| Formula | Space group | Case | Theory | Remark | Result |
|---|---|---|---|---|---|
| LaF3(0001) slab | - | reaction La(HCOO)2* + F* → La vacancy + LaF(HCOO)2(g) at a top La atom (originally bonded to 9 F), 1.33 nm² supercell | HSE06-D3(BJ)//r²SCAN+rVV10 | not checked against measurements | desorption energy of the etch product 5.87 eV |
| hydrolysis of the Si–H bond of the silicon cluster model SiH(SiH3)2-H in water | - | 1 further explicit water, in pure water, direct path with no adduct | PBE0-D3(BJ)/SMD//B3LYP-D4 | this method missed its lab check | Gibbs energy of the reactant complex relative to the separated reactants (25 °C) 18.5 kJ/mol; Gibbs energy of the transition state relative to the separated reactants (Si-O forms, Si-H breaks and 2 H transfers, 25 °C) 152.5 kJ/mol; Gibbs energy of the product complex relative to the separated reactants (25 °C) -19.4 kJ/mol |
| the gas-phase dissociative ionization e⁻ + WSF2 → WSF + F⁺ + 2 e⁻ | - | - | CCSD(T)//ωB97X-D3(BJ) | not checked against measurements | thermochemical threshold energy at 0 K 23.38 eV |
| MeOH adsorbed on bare monoclinic ZrO2(-111) | - | coverage 0.75 per nm², intact | RPBE-D3//r²SCAN+rVV10 | - | adsorption energy (negative if bound) -1.11 eV |
| clean Cu(100) | - | ordered monolayer of the phosphonic acid C18H39O3P (R-PO(OH)2 → RPO3H* + ½ H2, R = octadecyl), areal density 5.26 nm⁻², 2-molecule supercell | BEEF-vdW on rev-vdW-DF2 geometries | this kind of calculation missed its lab check; such changes were mostly too negative; a proton has passed between the heads, so the equation gives their average form | change in work function on coating -0.70 eV |
| gaseous Ir(EtCp)(cod) | - | name: (1,5-cyclooctadiene)(ethylcyclopentadienyl)iridium | ωB97M-V without VV10//ωB97X-D3(BJ) | not checked against measurements | mean static electronic polarizability 29.2 Å³ |
| CaNi2Zn3 | P6/mmm | after r2SCAN structural relaxation | HSE06 + Boltzmann transport with a constant relaxation time | the same calculation in r2SCAN missed its lab check on Hall coefficients for a constant mean free path; may not be converged; so anisotropic that a polycrystal's value can lie far from the mean | ordinary weak-field Hall coefficient at 295 K (negative if electron-like) (field along a) 0.871 ×10⁻¹⁰ m³/C; ordinary weak-field Hall coefficient at 295 K (negative if electron-like) (field along c) 2.75 ×10⁻¹⁰ m³/C; ordinary weak-field Hall coefficient at 295 K (negative if electron-like) (averaged over directions) 1.50 ×10⁻¹⁰ m³/C |
| amorphous HfO2 with 6.7 OH per nm² | - | reaction O-H* + Ru(chd)(CO)3 → O-Ru(CO)3(chd·H)* (Ru(chd)(CO)3 = tricarbonyl(1,3-cyclohexadiene)ruthenium), 1.19 nm² cell, gas at 10 Pa | transition-state theory on ωB97M-V//r²SCAN+rVV10 | r2SCAN+rVV10 missed its lab check on sticking probabilities; a lower path may exist; includes a surface proton's move; one patch of a glass that a learned potential made; the product can fall back, so it assumes a further step that takes 1 s; with estimated vibrations | log10 of the net rate per site in s⁻¹, ignoring competing reactions (150 °C) -21.9; log10 of the net rate per site in s⁻¹, ignoring competing reactions (250 °C) -20.4; log10 of the net rate per site in s⁻¹, ignoring competing reactions (350 °C) -19.4; log10 of the net rate per site in s⁻¹, ignoring competing reactions (450 °C) -18.7 |
| amorphous oxide of In and Ga in the atomic ratio 1:1 | - | In atom (bonded to 5 O at 2.08 to 2.21 Å), quenched sample no. 4, free of defects | LAK on r²SCAN geometries | such values missed their lab check, which had only other elements; a learned potential made the glass | quadrupole coupling C_Q of ¹¹⁵In 164 MHz |
| In-Ga-Zn oxide (amorphous, 1:1:4 metal atomic ratio) | - | O atom (bonded to 1 In, 1 Ga and 2 Zn; 2.90 Å from the defect) at interstitial H (charge +1; as a hydroxyl; nearest metals Zn at 2.3 Å, Ga at 2.5 Å, Zn at 2.5 Å, In at 2.6 Å and Zn at 2.9 Å) | HSE06 on r²SCAN geometries | such values missed their lab check; a learned potential made the glass; includes a lasting rearrangement of the glass | quadrupole coupling C_Q of ¹⁷O -3.26 MHz |
| gas-phase reaction In(thd) → In + thd | - | thd: 2,2,6,6-tetramethyl-3,5-heptanedionato | PBE0-D3(BJ) | not checked against measurements; spin-orbit coupling is treated only roughly | bond dissociation enthalpy at 298 K 374.9 kJ/mol; reaction entropy at 298 K and 1 bar 156 J/(mol K) |
| an adlayer of atomic Si on Mo(321) | - | 1.11 nm² cell | rev-vdW-DF2 | - | work function (13.5 per nm²) 4.74 eV; mean Bader charge per adsorbate (13.5 per nm²) -0.16 e; work function (16.2 per nm²) 4.81 eV; mean Bader charge per adsorbate (16.2 per nm²) -0.12 e |
| gas-phase elimination of the CF3⁻ anion from W(CF3)Cl5⁻ to leave WCl5 | - | - | ωB97M-V//ωB97X-D3(BJ) | not checked against measurements; far from the other functionals | dissociation energy at 0 K 3.45 eV |
| Si(110) surface with its remaining dangling bonds terminated by H | - | reaction BH3(g) → BH2* + H* (dissociative adsorption) at two bonded surface atoms (bare Si and bare Si), 1.25 nm² supercell | HSE06-D3(BJ)//r²SCAN+rVV10 | not checked against measurements | reaction energy (from the separated reactants to the product) -2.18 eV |
| an isolated pair of neutral Al and Ag atoms | - | lowest electronic state found, relative to the separate atoms | scalar-relativistic MP2 | not checked against measurements | interaction energy (0.5 Å apart) 1157.6 eV; interaction energy (0.6 Å apart) 660.3 eV; interaction energy (0.7 Å apart) 402.8 eV; interaction energy (0.8 Å apart) 256.0 eV; interaction energy (0.9 Å apart) 162.1 eV; interaction energy (1 Å apart) 101.0 eV |
| a-SiO2 functionalized with OH at 4.1 groups/nm² | - | C atom (in a molecule with no bond to the surface; bonded to 3 H and C; one of 2 alike) of intact adsorbed iPrOH, surface concentration Γ = 0.69 nm⁻² | r²SCAN+rVV10 | one small patch, and a learned potential made the glass; the surface is metastable, as it has a lower form | bond length C-H 1.09 Å; bond length C-C 1.52 Å; height above the adsorbate-free surface's top heavy atom -0.5 Å |